Calculations on Ag2CdI4 (silver tetraiodocadmate) (#121) with r2SCAN+SOC yield a spin-orbit split-off energy of 0.70 eV, a VB spin splitting of 0.00 meV and a spin-orbit-induced spin splitting in the conduction band of 0.00 meV. With HSE06, we obtain for Na3CrNp2N6 (#12) a calculated min. direct gap of 1.84 eV.